DFT results

| formula | symmetry | method | result |
|---|---|---|---|
| Hg3Cd3S2Se4 | P1, #1 | r2SCAN meta-GGA | ω_max(Γ) of the simulation cell 269.2 cm-1; energy relative to the composition-weighted average of Cd3SSe2 and Hg3SSe2 in their Cc forms 0.827 meV/atom |
| GaRh3 | Fmmm, #69 | MACE-MPA-0 (machine-learned potential) | ω_max(Γ) of the simulation cell 230.1 cm-1 |